Task: estimate the r2SCAN result for SnPd$_6$Hf (space group P4/mmm).
Answer: reflectance at 450 nm 64 %, reflectance at 550 nm 59 %, reflectance at 633 nm 57 % and reflectance at 650 nm 57 %